formula; space group; system; functional; remark; result
Cd3In2GeO8; P1; Ga_{Cd} defect (site 1 of 3), 1/6 substitution; HSE; -; "theoretical widest band gap in the vicinity of the Fermi level 1.541 eV; theoretical occupied-unoccupied gap 0.000 eV"
PtPdZn4 (100); C2/m; 16.2 Å slab; PET-OMat-S (machine-learned potential); -; γ_surf 0.81 J/m^2
VIr2Zn; P4/mmm; Ga_{Zn} defect, 1/8 substitution; r²SCAN; -; "a 2.818 angstrom; unit-cell parameter c 6.892 angstrom; average distance from the impurity site to the 12 nearest atoms 2.724 angstrom; relative variation of the volume per atom 0.065 %"
AlNbO4; F-43m; P substituting for O, 1 in 16; GGA-PBEsol; doubtful: differences from other cells or methods may come from unequal k-meshes, smearings or other settings; maximum spin magnetic moment on a single atom 0.453 μB
Ca6Ag16N; Im-3m; Hf_{Ca} defect, 1/12 substitution; HSE12s; -; D(E) averaged from about 0.4 eV below to about 0.4 eV above E_F 0.345 states/eV per atom
ordered Mo0.75W0.25O3; Cm; -; rev-vdW-DF2; doubtful; harmonic average of the effective mass of holes over crystal directions 1.750 m0
Zn4P6N12O; I-43m; -; GW (G0W0 from r²SCAN); -; "theoretical widest band gap in the vicinity of the Fermi level 4.806 eV; theoretical occupied-unoccupied gap 4.806 eV"
AuCu3; I4/mmm; -; r²SCAN; -; "D(E) averaged from about 0.2 eV below to about 0.2 eV above E_F 0.276 states/eV per atom; mean Fermi velocity ⟨v_F⟩ 10.81 10⁵ m/s"
LiCaAs; -; (001) film, about 8 Å thick, with Sr for the outermost Ca; HSE; -; theoretical minimum direct band gap 0.809 eV
WMo2Se3Te3; -; Te_{Se}^× defect (next to 3 Mo) in a sheet, 27-site supercell; HSE; doubtful; CBM depth below vacuum 3.41 eV
La5As4S; I4/mmm; -; r²SCAN; -; D(E) averaged from about 0.2 eV below to about 0.2 eV above E_F 0.238 states/eV per atom
Mg6Ir4ZnCdSi4; Cm; -; vdW-DF2; doubtful: it includes the strain energy of another functional's geometry; formation energy -0.48 eV/atom